DFT results

tetragonal (P42/nmc) ZrO2 with Ga on 6.25% of the cation sites and compensating vacancies on 1.56% of the O sites, stress-free, one quasi-random Zr30Ga2O63 cell by PBEsol (remark: the same calculation in r2SCAN+rVV10 missed its lab check) => tr(ε^S)/3 (static, relative) 43.9, smallest principal component of the clamped static dielectric tensor 20.7, middle principal static relative permittivity at fixed strain 52.3, highest principal static relative permittivity at constant strain 58.9
Al+Ta co-substituted HfO2 with the tetragonal P42/nmc structure (cation-site fractions: 3.12% Al, 3.12% Ta), relaxed lattice parameters and positions (zero stress), one Hf30AlTaO64 SQS, no configurational averaging by HSE06 (remark: the same calculation in r2SCAN+rVV10 missed its lab check; the tetragonal cell is distorted, and is tetragonal only on average; the cell is held, and may deform if free; functionals disagree widely) => tr(ε^S)/3 (static, relative) 27.3, smallest principal component of the clamped static dielectric tensor 17.1, middle principal static relative permittivity at fixed strain 21.3, highest principal static relative permittivity at constant strain 43.4
P42/nmc tetragonal HfO2 containing 6.25% cerium on the metal sites, film constrained in plane to the (111) net of the polar phase, biaxially strained by +1%, own lowest-energy orientation, alloy modeled by one Hf30Ce2O64 SQS by r2SCAN+rVV10 (remark: this method missed its lab check; the tetragonal cell is distorted, and is tetragonal only on average; the atoms moved further after the cell was relaxed, which leaves some stress) => tr(ε^S)/3 (static, relative) 42.3, static ε^S33 in the film frame, fourfold axis at ~55° to the film normal 44.8, smallest principal component of the clamped static dielectric tensor 19.1, middle principal static relative permittivity at fixed strain 43.8, highest principal static relative permittivity at constant strain 64.0
anatase TiO2 co-doped with 1 Be and 2 Ta on Ti sites per 8 formula units, minimum-energy configuration among those examined, no residual stress, sp. gr. P1, anatase parent-cell axes (a ≤ b), monodomain at constant strain and 0 K by r2SCAN+rVV10 with PBEsol's Born charges and ε∞ (remark: this method missed its lab check; the cell is polar, so this may be a frozen ferroelectric's response) => mean static relative permittivity 37.3, static dielectric tensor component εaa 43.2, static permittivity εb 48.3, static dielectric tensor component εcc 20.4